Calculated properties

Formula & Symmetry & Functional & Elastic constant (C11) [GPa] & Elastic constant (C12) [GPa] & Elastic constant (C44) [GPa] \\
\hline
ammonium bromide (NH4Br) & P-43m & r²SCAN+rVV10 & 43.5 & 14.5 & 12.6 \\